Calculated properties

InGaZnO4 (amorphous, low density, 5.53 g/cm³), O atom (bonded to 4 In; 2.91 Å from the defect) at an O vacancy (charge +2; the missing O was bonded to 2 In and 2 Zn; nearest metals In at 2.0 Å, Zn at 2.5 Å, In at 2.6 Å, Zn at 3.1 Å and Zn at 3.3 Å) by r2SCAN meta-GGA (remark: such values missed their lab check; a learned potential made the glass; includes a lasting rearrangement of the glass) => quadrupole coupling C_Q of ¹⁷O 2.75 MHz, field-gradient asymmetry η 0.63